First-principles data

cubic IrAl in #221, fluorine trapped by the aluminum vacancy, fluorine with 8 Ir and 6 Al in its coordination shell by DFT (r2SCAN) (remark: the real crystal is probably full of vacancies, unlike this ideal one) => F vibrational energy ħω (lowest of three modes, frozen host lattice) 27 meV, second-lowest of the three local vibrational mode energies of F (host atoms fixed) 27 meV, highest of the three localised-mode energies of fluorine (frozen host) 27 meV
hexagonal Ti in #194, diffusion of interstitial fluorine, F in 4-fold Ti coordination at the rate-determining saddle point for three-dimensional diffusion by DFT (r2SCAN) => lower vibrational energy ħω of F perpendicular to the migration path (host atoms fixed) 50 meV, higher vibrational energy ħω of F perpendicular to the migration path (host atoms fixed) 56 meV
cubic PtAl₂ in #225, Fᵢ, energetically preferred site, F with 2 Al and 1 Pt neighbors by DFT (r2SCAN) => F vibrational energy ħω (lowest of three modes, frozen host lattice) 9 meV, second-lowest of the three local vibrational mode energies of F (host atoms fixed) 48 meV, highest of the three localised-mode energies of fluorine (frozen host) 56 meV
cubic Al₃Sc in #221, fluorine trapped by the scandium vacancy, F coordinated by 3 Al by DFT (r2SCAN) => F vibrational energy ħω (lowest of three modes, frozen host lattice) 27 meV, second-lowest of the three local vibrational mode energies of F (host atoms fixed) 37 meV, highest of the three localised-mode energies of fluorine (frozen host) 37 meV
Co in Fm-3m, interstitial F, ferromagnetic, another low site, F next to 6 Co, 1.78 Å from the nearest ideal Co site by RPBE => F vibrational energy ħω (lowest of three modes, frozen host lattice) 40 meV, second-lowest of the three local vibrational mode energies of F (host atoms fixed) 40 meV, highest of the three localised-mode energies of fluorine (frozen host) 40 meV
AuAl2 in Fm-3m, interstitial F, most stable site, F next to 2 Al by DFT (r2SCAN) => F vibrational energy ħω (lowest of three modes, frozen host lattice) 11 meV, second-lowest of the three local vibrational mode energies of F (host atoms fixed) 46 meV, highest of the three localised-mode energies of fluorine (frozen host) 57 meV
Ru2Al3 in I4/mmm, F migration by the interstitial mechanism, at the highest saddle for diffusion within the (001) plane, F next to 2 Al by DFT (r2SCAN) => lower vibrational energy ħω of F perpendicular to the migration path (host atoms fixed) 19 meV, higher vibrational energy ħω of F perpendicular to the migration path (host atoms fixed) 85 meV
tetragonal TiAl in #123, fluorine trapped by the aluminum vacancy, F coordinated by 4 Ti by DFT (r2SCAN) (remark: run without spin, though r2SCAN would give the crystal moments) => F vibrational energy ħω (lowest of three modes, frozen host lattice) 34 meV, second-lowest of the three local vibrational mode energies of F (host atoms fixed) 39 meV, highest of the three localised-mode energies of fluorine (frozen host) 39 meV
NiAl in Pm-3m, F migration by the interstitial mechanism, at the highest saddle for diffusion in three dimensions, F next to 3 Al and 2 Ni by DFT (r2SCAN) => lower vibrational energy ħω of F perpendicular to the migration path (host atoms fixed) 48 meV, higher vibrational energy ħω of F perpendicular to the migration path (host atoms fixed) 55 meV
cubic Mo in #229, Fᵢ, F at its preferred site, with 4 Mo in its coordination shell by DFT (r2SCAN) => F vibrational energy ħω (lowest of three modes, frozen host lattice) 43 meV, second-lowest of the three local vibrational mode energies of F (host atoms fixed) 67 meV, highest of the three localised-mode energies of fluorine (frozen host) 67 meV
ScAl in Pm-3m, F trapped at a vacancy of Al, F next to 1 Al and 4 Sc by DFT (r2SCAN) => F vibrational energy ħω (lowest of three modes, frozen host lattice) 32 meV, second-lowest of the three local vibrational mode energies of F (host atoms fixed) 32 meV, highest of the three localised-mode energies of fluorine (frozen host) 32 meV
cubic Ni₃Si in #221, diffusion of interstitial fluorine, F surrounded by 4 Ni and 2 Si at the rate-determining saddle point for three-dimensional diffusion by DFT (r2SCAN) => lower vibrational energy ħω of F perpendicular to the migration path (host atoms fixed) 32 meV, higher vibrational energy ħω of F perpendicular to the migration path (host atoms fixed) 67 meV
orthorhombic TiSi₂ in #70, Fᵢ, additional low-lying site, F located 1.14 Å from the nearest unrelaxed Si position and adjacent to 2 Si and 1 Ti, host Si relaxed away from the lattice sites by DFT (r2SCAN) => F vibrational energy ħω (lowest of three modes, frozen host lattice) 25 meV, second-lowest of the three local vibrational mode energies of F (host atoms fixed) 36 meV, highest of the three localised-mode energies of fluorine (frozen host) 44 meV
cubic RuSi in #221, Fᵢ, most favorable site, F coordination: 1 Si, host Si off-lattice by DFT (r2SCAN) => F vibrational energy ħω (lowest of three modes, frozen host lattice) 37 meV, second-lowest of the three local vibrational mode energies of F (host atoms fixed) 37 meV, highest of the three localised-mode energies of fluorine (frozen host) 89 meV
cubic Mo₃Si in #223, fluorine trapped by the silicon vacancy, F coordinated by 5 Mo by DFT (r2SCAN) => F vibrational energy ħω (lowest of three modes, frozen host lattice) 32 meV, second-lowest of the three local vibrational mode energies of F (host atoms fixed) 34 meV, highest of the three localised-mode energies of fluorine (frozen host) 39 meV
TaSi2 in P6222, F migration by the interstitial mechanism, at the highest saddle for diffusion in three dimensions, F next to 2 Si and 1 Ta by DFT (r2SCAN) => lower vibrational energy ħω of F perpendicular to the migration path (host atoms fixed) 42 meV, higher vibrational energy ħω of F perpendicular to the migration path (host atoms fixed) 63 meV
tetragonal TiAl₃ in #139, fluorine trapped by the aluminum vacancy, lowest-energy Al site, F coordinated by 2 Ti and 2 Al by DFT (r2SCAN) => F vibrational energy ħω (lowest of three modes, frozen host lattice) 20 meV, second-lowest of the three local vibrational mode energies of F (host atoms fixed) 27 meV, highest of the three localised-mode energies of fluorine (frozen host) 31 meV
cubic OsAl in #221, diffusion of interstitial fluorine, F surrounded by 2 Al and 3 Os at the rate-determining saddle point for three-dimensional diffusion by DFT (r2SCAN) => lower vibrational energy ħω of F perpendicular to the migration path (host atoms fixed) 48 meV, higher vibrational energy ħω of F perpendicular to the migration path (host atoms fixed) 66 meV
cubic TiN in #225, fluorine trapped by the nitrogen vacancy, fluorine with 6 Ti and 12 N in its coordination shell by DFT (r2SCAN) => F vibrational energy ħω (lowest of three modes, frozen host lattice) 32 meV, second-lowest of the three local vibrational mode energies of F (host atoms fixed) 32 meV, highest of the three localised-mode energies of fluorine (frozen host) 32 meV
orthorhombic NiSi in #62, diffusion of interstitial fluorine, on the way F takes a site of Si and pushes that atom out, at the highest saddle for diffusion along [010], F next to 2 Si and 2 Ni by DFT (r2SCAN) => lower vibrational energy ħω of F perpendicular to the migration path (host atoms fixed) 22 meV, higher vibrational energy ħω of F perpendicular to the migration path (host atoms fixed) 47 meV
cubic Ta in #229, one fluorine atom captured by a single vacancy, F coordinated by 5 Ta by DFT (r2SCAN) => F vibrational energy ħω (lowest of three modes, frozen host lattice) 26 meV, second-lowest of the three local vibrational mode energies of F (host atoms fixed) 26 meV, highest of the three localised-mode energies of fluorine (frozen host) 40 meV
cubic Ni in #225, one fluorine atom captured by a single vacancy, ferromagnetic phase, 9 Ni in the first coordination shell of F by RPBE => F vibrational energy ħω (lowest of three modes, frozen host lattice) 16 meV, second-lowest of the three local vibrational mode energies of F (host atoms fixed) 16 meV, highest of the three localised-mode energies of fluorine (frozen host) 20 meV